Simulation summary

r²SCAN predicts that the 99Ru Mössbauer parameters of RuNbB3 [Cmcm] has a Ru isomer shift relative to Ru metal of -0.40 mm/s, an eQV_zz(Ru) of -0.36 mm/s, a principal component of the electric field gradient at the ruthenium site of -4.67 ×10²¹ V/m² and an asymmetry parameter of the electric field gradient at Ru of 0.86.
r²SCAN gives Ga2Ca2Ba [I4/mmm] a DOS(EF) of 0.85 per eV per atom.